{"formula": "HfZrO₄", "sg": "#7", "case": "Sc–Sc complex (Sc_Hf–Sc_Hf), an ordered alloy, in its lowest form at each charge", "xc": "DFT-r2SCAN", "remark": "not checked against measurements", "P_min (q = 0), lowest principal value of the elastic dipole tensor P_ij (P > 0 for expansion) [eV]": -1.8, "P_2 (q = 0), elastic dipole tensor eigenvalue with P_1 ≤ P_2 ≤ P_3 (positive for expansion) [eV]": 7.1, "elastic dipole tensor, max. principal value (q = 0, > 0 for expansion) [eV]": 10.5}
{"formula": "pristine In₀.₅Ga₀.₅As(110)", "case": "etch step ClF3(g) → ClF (near the surface, with no covalent bond to it) + F (on 1 As) + F (on 1 In) (ClF3 breaking its Cl-F bond), 1.46 nm² cell", "xc": "HSE06-D3(BJ)//r2SCAN+rVV10", "remark": "not checked against measurements; a lower product lies off this path; the alloy is an ordered stand-in", "ΔE_rxn from isolated reactants to product [eV]": -4.30}
{"formula": "rearranged amorphous SiO₂ with free OH, then modified by adding 5.5 HF per nm²", "case": "recoil ejection of SiF2 from the surface, kick along the outward normal to the group SiF2 as a whole, which has 2 Si-O bonds to the surface and whose Si lies 2.10 Å below the highest atom, 1.45 nm² cell at 0 K", "xc": "HSE06 on r2SCAN geometries", "remark": "not checked against measurements; a learned potential made the glass", "energy to remove a neutral SiF₂ fragment to infinity without any relaxation [eV]": 10.28}
{"formula": "HfB₂", "sg": "#191", "case": "AlB2-type structure, in shear on (0001) along [2-1-10], other stresses relaxed", "xc": "DFT-r2SCAN", "volumetric strain at a shear strain of 21% [%]": 4.9, "volumetric strain at a shear strain of 24.5% [%]": 6.3, "volumetric strain at a shear strain of 28% [%]": 7.9, "volumetric strain at a shear strain of 31.5% [%]": 9.4, "volumetric strain at a shear strain of 35% [%]": 11.0}
{"formula": "fluorinated α-Al2O3(0001), with 10.2 F per nm²", "case": "ligand transfer F* + Ga(NMe2)3 → NMe2* + GaF(NMe2)2, which hands NMe2 to a top Al atom (originally bonded to 2 O and 2 F), 1.37 nm² cell", "xc": "r2SCAN+rVV10", "remark": "the saddle may be that of another motion; the starting site has a lower form", "difference in zero-point energy between the transition state and the adsorbed state (TS minus adsorbed) [eV]": -0.04, "ΔZPE of the transition state relative to the separated reactants [eV]": 0.00}
{"formula": "H(ads) on CoSi(100) with Co/Si termination and 5.1 P(ads) per nm² already present", "case": "1.56 nm² cell", "xc": "RPBE//rev-vdW-DF2", "remark": "the same calculation in rev-vdW-DF2 missed its lab check on clean surfaces; the clean surface's cell may differ in width", "ΔE_ads relative to the clean surface (positive = weaker adsorption) [eV]": 0.05}
{"formula": "H_Ru in Ru(101̄1) (site depth 2.3 Å)", "case": "H sits at the side of the vacancy, whose formation is included", "xc": "BEEF-vdW on rescaled rev-vdW-DF2 geometries", "remark": "the same calculation in rev-vdW-DF2 missed its lab check on pure metals", "energy to substitute H for Ru, with H from ½ H₂(g) and Ru returned to Ru(s) [eV]": 2.69, "impurity segregation energy, E(this site) − E(same site type 4.4 Å deep) [eV]": 0.02}
{"formula": "clean Pd(111)", "case": "O atom (in OH; bonded to H, and to 2 Pd of the surface; donating an H bond to O) of reacted H2O2 (split into 2 × OH (on Pd)), coverage 0.95 per nm²", "xc": "RPBE ΔSCF on r2SCAN+rVV10 geometries", "remark": "other products may be lower", "O 1s core-level binding energy relative to E_F (calibrated against one experimental peak) [eV]": 529.63}